Compound; Space group; Case; Theory; Remark; Mean defect scattering rate of 2 THz phonons [ns⁻¹]; Mean defect scattering rate of 3 THz phonons [ns⁻¹]; Mean defect scattering rate of 4 THz phonons [ns⁻¹]; Mean defect scattering rate of 6 THz phonons [ns⁻¹]; Mean defect scattering rate of 8 THz phonons [ns⁻¹]; Mean defect scattering rate of 12 THz phonons [ns⁻¹]
corundum (Al₂O₃); -; aluminum vacancies, q = -3, n_def = 1 × 10²⁰ cm⁻³, no scattering by free carriers; HSE06 (partly with r2SCAN force constants) + T-matrix and Boltzmann transport; "the same calculation in r2SCAN missed its lab check on dopants that give free carriers; the defect's scattering is probably a little low; the change in the bonds probably reaches beyond the atoms calculated; a lower structure may have been missed; this charge state may not be the stable one"; 1.3; 6.5; 22; 170; 190; 230
MgO; Fm3̄m; P replacing Mg (P_Mg), q = +1, n_def = 1 × 10²⁰ cm⁻³, no scattering by free carriers; r2SCAN + T-matrix and Boltzmann transport; "this method missed its lab check on dopants that give free carriers; the defect's scattering is probably a little low"; 0.74; 3.8; 13; 120; 150; 180